- amorphous Sn43In25Ge21Ga11 oxide: r2SCAN+rVV10 (remark: a learned potential made the glass) density 6.145 g/cm^3, Young's modulus E 118.186 GPa, average cation coordination number 5.471, bond length (mean) 2.034 Å, formation energy per atom -1.775 eV atom⁻¹
- amorphous HfSiOx (Hf:Si = 71:29): r2SCAN+rVV10 (remark: a learned potential made the glass) density 7.130 g/cm^3, Young's modulus E 113.834 GPa, average cation coordination number 5.567, bond length (mean) 2.000 Å, formation energy per atom -3.481 eV atom⁻¹
- amorphous Se₀.₄₄Ge₀.₂₂As₀.₁₉Si₀.₁₅: a learned potential density 4.084 g/cm^3, atomic density (N) 35.551 atoms/nm³, mean coordination number 2.926
- amorphous aluminum strontium silicon oxynitride (Al₀.₃₇Sr₀.₃₅Si₀.₂₈O₁.₁₅₈N₀.₂₀₄): r2SCAN+rVV10 (remark: a learned potential made the glass) density 3.493 g/cm^3, Young's modulus E 88.427 GPa, average cation coordination number 5.028, bond length (mean) 2.153 Å, formation energy per atom -2.921 eV atom⁻¹
- amorphous Te₀.₆₃S₀.₂₃As₀.₀₇Ge₀.₀₇: r2SCAN+rVV10 (remark: a learned potential made the glass; the alloy has partly unmixed) density 4.92 g/cm^3
- amorphous Sb₀.₅₃Se₀.₂₇Te₀.₁₃Ge₀.₀₇: r2SCAN+rVV10 (remark: a learned potential made the glass) density 5.668 g/cm^3, Young's modulus E 25.612 GPa, mean coordination number 2.823, bond length (mean) 2.767 Å, formation energy per atom -0.027 eV atom⁻¹
- amorphous As₀.₄Te₀.₃₃Se₀.₂₇: r2SCAN+rVV10 (remark: a learned potential made the glass) density 4.99 g/cm^3
- amorphous zinc indium gallium oxide (In/(Zn+In+Ga) = 0.33, Ga/(Zn+In+Ga) = 0.32): r2SCAN+rVV10 (remark: a learned potential made the glass) density 5.89 g/cm^3
- amorphous Sn₀.₄₁Zn₀.₃₉Ga₀.₂Ox: r2SCAN+rVV10 (remark: a learned potential made the glass) density 6.05 g/cm^3
- amorphous silicon boron oxynitride (Si₀.₈₅B₀.₁₅O₀.₃₅N₁.₀₅): r2SCAN+rVV10 (remark: a learned potential made the glass) density 2.834 g/cm^3, Young's modulus E 208.380 GPa, average cation coordination number 3.838, bond length (mean) 1.687 Å, formation energy per atom -1.447 eV atom⁻¹
- amorphous Zr50Bi25Ti25 oxide: r2SCAN+rVV10 (remark: a learned potential made the glass) density 6.16 g/cm^3
- amorphous Ti₀.₅₉Pb₀.₄₁Ox: r2SCAN+rVV10 (remark: a learned potential made the glass) density 6.13 g/cm^3